{"compound": "NiAgIn4", "space_group": "I422", "method": "DFT-LDA", "remark": "doubtful: it includes the strain energy of another functional's geometry", "energy of mixing ΔE_mix (reference states: AgIn2 and NiIn2, both in space group I4/mcm) [meV atom⁻¹]": 55.04}